Computed values

crystal  case  theory  remark  transition level above valence band of amorphous InGaZnO4 (+2/+1) [eV]
interstitial Cu near the a-Al2O3/a-InGaZnO4 interface  1.2 Å into the amorphous InGaZnO4 from interface 1, bonded to 4 O at charge +3, bonded to 3 O at charge +1  TASK  one site in one model  1.24